{"compound": "KAlMo2O8", "space_group": "P-3m1", "method": "DFT-r2SCAN", "volume [Å^3/atom]": 16}
{"compound": "InGa₂Se₃", "space_group": "Cm, No. 8", "method": "PET-OMat-S+D3(BJ) (machine-learned potential)", "volume [Å^3/atom]": 26}
{"compound": "ordered Si₁.₅Ge₀.₅C", "space_group": "I-4m2, No. 119", "method": "MACE-MPA-0 (machine-learned potential)", "volume [Å^3/atom]": 13}
{"compound": "WMo₂S₃Se₃", "space_group": "Cm, No. 8", "method": "PET-OMat-S+D3(BJ) (machine-learned potential)", "volume [Å^3/atom]": 19}
{"compound": "MgZnV₂F₁₀", "space_group": "C2, No. 5", "method": "MACE-MPA-0 (machine-learned potential)", "volume [Å^3/atom]": 13}
{"compound": "ordered Cs₀.₂₅K₀.₇₅", "space_group": "Fm-3m, No. 225", "method": "PET-OMAD-S (machine-learned potential)", "volume [Å^3/atom]": 79}
{"compound": "YIn₂Ga₉N₁₂", "space_group": "P1, No. 1", "method": "DFT-r2SCAN", "volume [Å^3/atom]": 13}
{"compound": "Ga₃P₂As", "space_group": "I-4m2, No. 119", "method": "DFT (LDA)", "volume [Å^3/atom]": 20}